Calculated properties

When the point defect La_Hf in monoclinic hafnium oxide (M_tot = 1 μ_B at q = 0, M_tot = 0 μ_B at q = -1) is calculated with r²SCAN (remark: the host also self-traps holes; such energies were too low in their lab check), the vertical photoionization energy (hole release from charge 0) is 1.35 eV.